DFT results

ωB97M-V/SMD//B3LYP-D4 predicts that the second transition state in the aqueous cleavage of the Ga-O bond of Ga(OH)2(H2O)-OIn(OH)2(H2O) (a cluster model of an oxide of In, Ga, Zn or Sn, such as IGZO or ITO) by H2O2 (keeping its O-O bond) (3 further explicit waters, etchant at 1 mol/L, a path on which the metal first binds the new group; at this point: Ga-O breaks) has a Ga-O WBO (bond to leaving group) of 0.15, an intrinsic atomic orbital (IAO) charge on the Ga center of 1.32 e and an IAO charge q(O) of the leaving atom of -0.87 e.

r2SCAN+rVV10 gives a free-standing Hf0.5Zr0.5O2 slab (parent phase: monoclinic P21/c, orientation: (-111), cation layers: 8) (Hf/Zr/Hf/Zr plane sequence, bare faces) (remark: not checked against measurements) a surface formation energy (mean of both faces) of 1.43 J/m^2, an energy measured from that of the bulk P21/c monoclinic structure of 245.0 meV per cation and an abs. face-to-face vacuum-level offset of 0.03 eV.

RPBE-D3//r2SCAN+rVV10 predicts that Al(NMe2)3 adsorbed on β-Si3N4(0001) with 6.0 NH2 and 6.0 NH per nm² (coverage 0.67 × 10¹⁴ cm⁻², molecular state) (remark: not checked against measurements; counts from the monomer, though the vapour can be largely dimers) has an adsorption energy E_ads (negative = exothermic) of -1.34 eV.

transition-state theory on optB88-vdW//r2SCAN+rVV10 predicts that the reaction [C2F3O2]* + Ru(tmm)(CO)3 → [C2F3O2]Ru(tmm)(CO)2* + CO (Ru(tmm)(CO)3 = tricarbonyl(trimethylenemethane)ruthenium) at a full inhibitor layer of CF3COOH (bound by CF3COOH → C2O2F3* + ½ H2; 6.3 per nm²) on bare Ru(0001) surface (1.57 nm² surface unit cell, gas-phase pressure of 10 Pa) (remark: not checked against measurements; a higher saddle may lie on the way; a spectator ligand has slipped on or left its metal; with estimated vibrations) has an Arrhenius activation energy E_a with the adsorbed state as initial state, T = 250 °C of 2.93 eV, a log10 of the surface reaction rate constant relative to the adsorbed state, k in s⁻¹, T = 250 °C of -15.7, a common logarithm of the rate coefficient for the reverse process (per second) at 250 °C of 7.6 and a log10 γ (γ = reaction probability per collision) at 250 °C of -30.1.

optB88-vdW//r2SCAN+rVV10 gives dicarbonyl(cyclopentadienyl)(ethyl)ruthenium adsorbed on TiN(111) terminated by a full O overlayer where the next N plane would sit, with one H per three O (0.93 nm² of surface per supercell) (remark: not checked against measurements) an energy change on adsorption of the intact molecule (negative if bound) of -1.02 eV.

HSE06 on r2SCAN geometries gives an O atom (bonded to 3 In and 1 Zn; 3.35 Å from the defect) at interstitial H (charge -1; as H on metal; nearest metals Zn at 1.6 Å, Zn at 1.7 Å, Zn at 3.0 Å, Ga at 3.1 Å and Zn at 3.2 Å) in InGaZnO4 in the amorphous phase (remark: such values missed their lab check; a learned potential made the glass; usually not the lowest form at this charge) a ¹⁷O QCC (C_Q) of 2.76 MHz.

HSE06 predicts that Au hopping between interstitial positions in baddeleyite-type hafnium oxide (path: the lowest for long-range travel, charge +3) (remark: a rival form or path lies close; not checked against measurements) has an activation volume for migration (positive when the barrier increases with pressure) of 6.2 Å3, a dE_m/dε for in-plane biaxial strain, (001) plane (ε > 0 in tension) of -66 meV/% and a strain coefficient of the migration energy under uniaxial tension along [100] of 95 meV/%.

B3LYP-D4/C-PCM predicts that the first reaction intermediate formed when the HF2⁻ ion cleaves the Si-O bond of Si(OSiH3)2(OH)-OH (a model cluster for SiO2) in aqueous solution (3 further explicit waters, etchant at 1 mol/L, associative path; at this point: adduct) has a distance between the central Si and the leaving O of 1.693 Å, a length of the new Si-F bond of 1.720 Å and an angle between the newly bound group and the leaving group at the reaction center of 88 deg.

LDA on r2SCAN+rVV10 geometries predicts that a P4mm PbZr0.5Ti0.5O3(001) ferroelectric capacitor with RuO2-terminated SrRuO3(001) top and bottom electrodes in short circuit (17 cation planes thick, ending in PbO, ordered alloy, cubic perovskite SrRuO3 strained to fit the film, abrupt single-domain model) (remark: the same calculation in HSE06 missed its lab check; sensitive to spin) has an E_C − E_F at the interface that the polarisation points away from of 1.49 eV, an n-type SBH (polarization into the interface) of 0.44 eV, a hole barrier height for polarization directed away from the interface of 0.86 eV and a Φ_p (P pointing toward the interface) of 1.92 eV.

PBEsol gives Mo_4 cluster on monolayer WSe2 (adsorbed without reacting with the surface) (remark: the same calculation in r2SCAN+rVV10 missed its lab check; rests on an intact structure that is metastable against reacting with the surface) an energy of the heaped or upright form less the flat-lying form of -0.50 eV.

PBE0-D3(BJ)//ωB97X-D3(BJ) predicts that the gas-phase dissociation Si(vinyl)F3 → Si(vinyl)F2 + F (remark: not checked against measurements) has a BDE(0 K) of 6.74 eV.

HSE06 at r2SCAN's lattice gives the C-C pair (C_O–C_O) in sapphire (alumina) (charge -2, C1 symmetry, local vibrational mode: the highest of 2 found about its light atoms, shared by the defect's C and C) (remark: its lab check passed, but had no case like this) a vibrational frequency in the harmonic approximation of 1004 cm^-1.

LAK on r2SCAN geometries gives a Ga atom (neighbours O at 1.82, 1.82 and 1.86 Å; nearest metal Ga at 2.63 Å; 2.13 Å from the defect) at an O vacancy (charge +1; the missing O was bonded to 2 Ga and 1 Zn; nearest metals Ga at 1.1 Å, Ga at 2.1 Å, Zn at 2.4 Å, Zn at 3.1 Å and Zn at 3.6 Å) in amorphous indium gallium zinc oxide with an atomic ratio of In:Ga:Zn = 1:3:6 (remark: not checked against measurements; a learned potential made the glass; the isotropic part lacks core polarization; this form is never the stable one in HSE06) a ⁶⁹Ga isotropic HFC constant of 701 MHz, a principal value of A(⁶⁹Ga) with the smallest magnitude of 633 MHz, a ⁶⁹Ga hyperfine coupling A_yy (intermediate-magnitude principal value) of 637 MHz and a largest-magnitude principal value of the ⁶⁹Ga hyperfine tensor of 832 MHz.

r2SCAN+rVV10 gives ZrO2 (polar orthorhombic Pca2₁) doped with Nd on 6.25% of the cation sublattice and charge-balanced by vacancies on 1.56% of O sites (fully relaxed, single Zr30Nd2O63 SQS) a Bader charge of Nd (average) of 2.20 e, a Bader charge of Zr (average) of 2.68 e and a Bader charge of O (average) of -1.35 e.

r2SCAN+rVV10 predicts that a Hf atom (in C5H7HfO2; bonded to 2 O and 5 C, and to O of the surface) of the adsorbed product of the step O-Hf(C5H5)(NMe2)(OH)* + H2O → O-Hf(C5H5)(OH)2* + HNMe2 (earlier: HfCp(NMe2)3 binds at O-H and loses NMe2 as HNMe2, then H2O replaces the grafted group's NMe2 with OH, releasing HNMe2) on OH-terminated α-cristobalite SiO2(101) bearing 4.9 single Si–OH groups per square nanometer (adsorbed at an areal density of 0.61/nm²) (remark: the product may have lower forms) has a shortest Hf–O bond length of 1.94 Å, a d_max(Hf–O) of 1.98 Å, a shortest Hf–C bond length of 2.50 Å, a d_max(Hf–C) of 2.52 Å, a Hf–O(surf) bond length of 1.94 Å and a vertical distance above the highest heavy atom of the adsorbate-free surface of 1.4 Å.

CCSD(T)//ωB97X-D3(BJ) predicts that the gas-phase dissociative ionization e⁻ + Bi(vinyl) → Bi + C2H3⁺ + 2 e⁻ (remark: not checked against measurements) has a thermochemical reaction threshold ΔE(0 K) of 10.65 eV.